Calculated properties

crystal; space group; functional; remark; formation energy from the elements [eV atom⁻¹]
Co2 Ga1 Y2; C2/c, #15; r²SCAN+rVV10; -; -0.33
As1 Na1 O7 P1 Sc1; P1, #1; DFT (LDA); doubtful: it includes the strain energy of another functional's geometry; -2.52
Ca4 Sr3 Zn1; P4/mmm, #123; hybrid DFT (HSE06); doubtful: it includes the strain energy of another functional's geometry; -0.01
O8 Sb2 Sr1 Zr1; Cmmm, #65; DFT (r2SCAN); doubtful: two programs disagree under PBEsol; -2.30
BaIrNiSi2; I-4m2; hybrid DFT (HSE06); doubtful: it includes the strain energy of another functional's geometry; -0.67
Ag1 Cu2 Sn3; R-3c, #167; AM05; doubtful: it includes the strain energy of another functional's geometry; 0.00
Sc3 Sn5; P-62m, #189; DFT (r2SCAN); -; -0.39
pucherite (BiVO₄); -; DFT (r2SCAN); -; -2.11
Y3AuZn2Ga3; P-62m; DFT-PBEsol; -; -0.63
double perovskite Ca₂ScOsO₆; -; r²SCAN+D3(BJ)-ATM; "not the ground state; doubtful: it includes the strain energy of another functional's geometry"; -2.82
Br6 Ca1 Li1 Mg1 Na1; R3, #146; OFR2; doubtful: it includes the strain energy of another functional's geometry; -1.88
Cu1 Pt3; R-3m, #166; AM05; doubtful: it includes the strain energy of another functional's geometry; -0.05